Formula & Space group & System & Method & Result & measured \\
\hline
AgGa$_{3}$As$_{2}$S$_{2}$ & P$\bar{4}$m2, no. 115 & - & hybrid DFT (HSE06) & volumetric mass density 4.905 g/cc; mean nearest-neighbour distance 2.408 Å; lattice parameter a 3.933 Å; c-axis lattice parameter 11.62 Å; ⟨d⟩ from the S site to its 4 NNs 2.460 Å & - \\
Mn$_{2}$FeC$_{6}$As$_{6}$ & P$\bar{3}$1m, no. 162 & - & DFT (r2SCAN) & volumetric mass density 3.612 g/cc; mean nearest-neighbour distance 1.858 Å; lattice parameter a 7.325 Å; c-axis lattice parameter 6.800 Å; ⟨d⟩ from the Fe site to its 6 NNs 1.846 Å & - \\
rocksalt zinc monoxide & Fm$\bar{3}$m, no. 225 & +0.5% uniaxial strain parallel to [001] & hybrid DFT (HSE06) & volumetric mass density 6.912 g/cc; mean nearest-neighbour distance 2.133 Å; minimum first-shell coordination distance d$_{min}$ of Zn 2.133 Å; largest Zn–ligand distance in the first coordination shell 2.148 Å; average lateral strain -0.185 % & unstrained ZnO (rock salt, Fm-3m): density 6.91 g/cm³ \\
Ba$_{2}$TeO & P4/mmm, no. 123 & - & DFT (r2SCAN) & volumetric mass density 4.974 g/cc; mean nearest-neighbour distance 3.265 Å; avg. distance from O to its 6 NNs 3.268 Å; avg. distance from Te to its 6 NNs 3.268 Å & - \\